Calculated properties

At the r2SCAN+rVV10 level, the band of the O-H stretch of hydrogen-bonded OH bonded to Hf and Si (one mode per cell) at the reacting site before the step O-HfCl3* + H2S → O-HfCl2(SH)* + HCl (earlier: HfCl4 binds at O-H and loses Cl as HCl) on α-cristobalite SiO2(101) with 4.9 single silanols per nm² (1.6 nm² cell) (remark: such values missed their lab check in r2SCAN+rVV10; rough for a hydrogen-bonded group) shows an anharmonicity-corrected wavenumber (Morse model) of 3326 cm⁻¹.
At the r2SCAN+rVV10 level, the band of the antisymmetric N-H stretch of weakly hydrogen-bonded NH2 bonded to Si (2 modes per cell) at the reacting site after the step N-H* + Si(nPr)Cl3 → N-Si(nPr)Cl2* + HCl on NH2/NH-terminated β-Si3N4(0001) (6.0 NH2 nm⁻², 6.0 NH nm⁻²) (1.5 nm² cell) (remark: such values missed their lab check in r2SCAN+rVV10; the product may have lower forms; rough for a hydrogen-bonded group) shows an anharmonicity-corrected wavenumber (Morse model) of 3444 cm⁻¹.
At the r2SCAN+rVV10 level, the band of the O-H stretch of hydrogen-bonded OH bonded to two Hf (4 modes per cell) on aminated monoclinic HfO2(001), with 3.8 bridging NH2 and 3.8 bridging OH per nm² (1.1 nm² cell) (remark: such values missed their lab check in r2SCAN+rVV10; rough for a hydrogen-bonded group) shows an anharmonicity-corrected wavenumber (Morse model) of 2740 cm⁻¹.
At the r2SCAN+rVV10 level, the band of the N-H stretch of hydrogen-bonded NH bonded to three Al (one mode per cell) at the reacting site after the step N-H* + SiMe3(NMe2) → N-SiMe3* + HNMe2 on AlN(10-10) surface with each top-layer Al capped by one NH2 and each top-layer N by one H (0.9 nm² cell) (remark: the product may have lower forms; rough for a hydrogen-bonded group) shows an anharmonicity-corrected wavenumber (Morse model) of 3037 cm⁻¹.
According to r2SCAN+rVV10, the band of the O-H stretch of hydrogen-bonded OH bonded to two Al (the 2nd highest in wavenumber of 4 such; 3 modes per cell) at the reacting site before the step O-H* + O-MoF5* → (O)2MoF4* + HF (earlier: MoF6 binds at O-H and loses F as HF) on hydroxylated α-Al2O3(0001) surface with 15.3 bridging OH groups per nm² (1.4 nm² cell) (remark: such values missed their lab check in r2SCAN+rVV10; rough for a hydrogen-bonded group) has an anharmonicity-corrected wavenumber (Morse model) of 3572 cm⁻¹.